Hg$_{2}$In$_{3}$Li$_{3}$S$_{7}$Se [P1, No. 1] by hybrid DFT (HSE06) -> Θ$_{D}$ (elastic) 226.4 K